vdW-DF2 predicts that monoclinic intermetallic Rh2Pt4In5Sn3 [Pm, #6] (remark: doubtful: it includes the strain energy of another functional's geometry) has an excess enthalpy over a mechanical mixture of R-3m RhPt2Sn4 and R-3m RhPt2In4 of -2.482 meV atom⁻¹.